A Hf atom (in HHfI2O; bonded to O and 2 I, and to 3 O of the surface) of the adsorbed product of the step O-HfI3* + H2O → O-HfI2(OH)* + HI (earlier: HfI4 binds at O-H and loses I as HI) on hydroxylated m-HfO2(-111) with terminal and bridging OH coverages of 2.3 and 2.3 nm⁻² (at a coverage of 0.76/nm²) was studied in r²SCAN+rVV10 (remark: the product may have lower forms), where its Hf–O bond length equals 2.13 Å, its shortest Hf–I bond equals 2.75 Å, its maximum Hf–I bond length equals 3.07 Å, its shortest Hf–O bond length to the surface equals 2.01 Å, its longest adsorbate–surface Hf–O bond equals 2.13 Å and its z − z(top heavy atom of the adsorbate-free surface) equals 0.5 Å. Within ωB97M-V/SMD//B3LYP-D4 with 12 explicit outer waters plus a DLPNO-CCSD(T) correction found without them, [Ga(H2O)6]^3+ + H2NSO3^- <=> [Ga(H2NSO3)(H2O)5]^2+ + H2O (aqueous) (ligand, in any protonation state: sulfamate) (remark: the same calculation in ωB97M-V/SMD missed its lab check; the method's mean absolute error on like measurements is 2.3 log units) is found to have a decadic logarithm of the complexation constant at 25 °C of -0.9. Within HISS, F on O's site in amorphous InGaZnO4 (at an O site originally bonded to Ga at 1.83 Å, Ga at 1.85 Å, Zn at 1.96 Å, Fermi level at the conduction band minimum, against ½F2 and ½O2) (remark: a learned potential made the glass; not checked against measurements; one site in one model; the ion has left its site, so it's more like an interstitial near a neutral vacancy) is found to have a ΔE_f (charge -1) of 0.83 eV. cleavage of hydrogen from surface-bound HCO, with CO and H both staying adsorbed, on NiSi2(111) terminated by silicon was studied in optB88-vdW//rev-vdW-DF2 (remark: the same calculation in rev-vdW-DF2 missed its lab check), where its forward activation barrier from the adsorbed reactant equals 0.89 eV.